First-principles data

We ran PBE on the (010) face of ZrTiNbN₃ in Imm2 (d_slab = 4.4 Å) and found that its surface energy is 1.25 J/m².

When the (111) face of antifluorite Li₂Se (d_slab = 17.4 Å) is calculated with PBE, the surface energy is 0.29 J/m².

We ran rSCAN on the (110) face of MnFe in Pm3̄m (d_slab = 5.9 Å) (remark: doubtful: it includes the strain energy of another functional's geometry) and found that its surface energy is 2.66 J/m².

When the (112̄0) face of WC-type WN (d_slab = 7.1 Å) is calculated with PET-OMat-S (machine-learned potential), the surface energy is 1.78 J/m².

We ran PBEsol on the (112̄0) face of CuAl₃ in R3̄m (d_slab = 4.3 Å) (remark: doubtful: it includes the strain energy of another functional's geometry) and found that its surface energy is 1.37 J/m².

We ran SevenNet-0 (machine-learned potential) on the (11-20) surface of ZrTiN2 in P-6m2 (7.6 Å film) and found that its surface energy is 2.08 J/m².

We ran PET-MAD-S 1.6 (machine-learned potential) on the (112̄0) face of hcp Lu (d_slab = 5.2 Å) and found that its surface energy is 1.22 J/m².

We ran PBE on the (001) surface of ZrGeO4 in I41/a (5.3 Å film) (remark: doubtful: it includes the strain energy of another functional's geometry) and found that its surface energy is 0.79 J/m².

When the (001) face of anatase HfO₂ (d_slab = 13.1 Å) is calculated with PBEsol, the surface energy is 1.36 J/m².

When the (100) surface of FeB-type HfSi in Pnma (3.4 Å film) is calculated with LDA (remark: doubtful: it includes the strain energy of another functional's geometry), the surface energy is 2.83 J/m².

When the (100) face of RbCuTe in P4/nmm (d_slab = 11.8 Å) is calculated with PBE, the surface energy is 0.12 J/m².

When the (100) surface of Fe2As in P4/nmm (5.4 Å film) is calculated with PBEsol, the surface energy is 1.83 J/m².

We ran PET-OMAD-S (machine-learned potential) on the (110) face of Ti₃Pd₅ in P4/mmm (d_slab = 7.0 Å) and found that its surface energy is 1.61 J/m².

We ran MACE-MPA-0 (machine-learned potential) on the (11-20) surface of NbMoN2 in P63/mmc (5.8 Å film) and found that its surface energy is 1.94 J/m².

When the (11-20) surface of Sc2InAlN4 in P3m1 (5.2 Å film) is calculated with PET-OMAD-S+D3(BJ) (machine-learned potential), the surface energy is 1.96 J/m².

When the (112̄0) face of Lu₂Pt₂BiSb in R3m (d_slab = 6.9 Å) is calculated with PET-OMAD-S (machine-learned potential), the surface energy is 1.16 J/m².

When the (112̄0) face of In₄NP₃ in R3m (d_slab = 6.1 Å) is calculated with r²SCAN (remark: doubtful: it includes the strain energy of another functional's geometry), the surface energy is 0.69 J/m².

We ran SCAN on the (112̄0) face of BeGeAs₂ in R3m (d_slab = 5.7 Å) (remark: doubtful: it includes the strain energy of another functional's geometry) and found that its surface energy is 0.88 J/m².

When the (001) face of Pt2Mo-type VNi₂ (d_slab = 14.8 Å) is calculated with LDA, the surface energy is 3.25 J/m².

When the (11-20) surface of In2Ga2AlP5 in R3m (6.0 Å film) is calculated with r²SCAN (remark: doubtful: it includes the strain energy of another functional's geometry), the surface energy is 0.85 J/m².

When the (111) face of vacancy-ordered double perovskite Cs₂TeCl₆ (d_slab = 18.1 Å) is calculated with SevenNet-l3i5 (machine-learned potential), the surface energy is 0.03 J/m².

We ran LDA on the (110) face of MgLiSn in F4̄3m (d_slab = 11.2 Å) (remark: doubtful: it includes the strain energy of another functional's geometry) and found that its surface energy is 0.45 J/m².

We ran PBEsol on the (11-20) surface of MoP in P-6m2 (8.0 Å film) and found that its surface energy is 2.74 J/m².

We ran SevenNet-0 (machine-learned potential) on the (11-20) surface of MgZnNF in P-6m2 (5.3 Å film) and found that its surface energy is 0.76 J/m².

When the (100) face of orthorhombic ZnGeN₂ in Pna2₁ (d_slab = 8.2 Å) is calculated with MACE-MPA-0+D3(BJ) (machine-learned potential), the surface energy is 1.89 J/m².

When the (110) surface of L10 AuCu in P4/mmm (4.0 Å film) is calculated with PBEsol, the surface energy is 1.42 J/m².

We ran PET-OMat-S (machine-learned potential) on the (112̄0) face of Na₂PtC₂ in P3̄m1 (d_slab = 9.1 Å) and found that its surface energy is 0.40 J/m².

When the (112̄0) face of ordered Mg₀.₅Zn₀.₅O in P3m1 (d_slab = 8.2 Å) is calculated with PET-OMat-S (machine-learned potential), the surface energy is 1.13 J/m².

When the (001) face of B1 PbSe (d_slab = 12.2 Å) is calculated with PBEsol, the surface energy is 0.23 J/m².

We ran PET-OMat-S (machine-learned potential) on the (110) face of MoB₄ in Immm (d_slab = 7.6 Å) and found that its surface energy is 1.86 J/m².

We ran PET-MAD-S 1.6 (machine-learned potential) on the (100) face of Ti₅NbN₆ in C2/m (d_slab = 9.0 Å) and found that its surface energy is 2.93 J/m².

We ran r²SCAN on the (100) face of Hf₂N₂O in C2/m (d_slab = 4.4 Å) and found that its surface energy is 2.05 J/m².